4H-SiC, interstitial nitrogen atom next to titanium incorporated on the silicon sublattice ($\mathrm{N_{i}}$–$\mathrm{Ti_{Si}}$), 4H polytype, charge +2, spin 1/2, on the quasi-cubic site of Si, about Cs symmetry, nucleus: C with 3 Si at 1.85 to 1.87 Å and 1 Ti at 1.96 Å, 2.71 Å from the atom with the most spin, mean of 2 alike
functional: hybrid DFT (HSE06)
A$_{iso}$(¹³C): 11.0 MHz
axial component b of the carbon-13 hyperfine tensor (A∥ = a + 2b): 3.71 MHz
∫(ρ↑ − ρ↓) dV over the atom's Voronoi cell: 0.030 electrons
s contribution to the site's PAW-sphere spin magnetisation: 0.002 electrons
atomic p spin population ρ$_p$ (PAW sphere): 0.017 electrons